We ran r2SCAN on trigonal Ti-Mo compound TiMo2 (P-3m1) and found that its mass per unit volume is 8.44 g/cm3, its cohesive energy per atom is 5.43 eV atom⁻¹ and its D(EF) is 1.05 per eV per atom.